Calculated properties

gas-phase ion-pair formation e⁻ + ScCl3(OMe2) → ScCl3⁻ + Me2O⁺ + e⁻ by r2SCAN-D4//ωB97X-D3(BJ) (remark: not checked against measurements) -> thermochemical threshold at 0 K 9.10 eV